Calculated properties

- scandium zirconium sulfide (ScZrS₂) (R3̄m), (101̄4) facet: r2SCAN+rVV10 surface energy 0.6 J/m2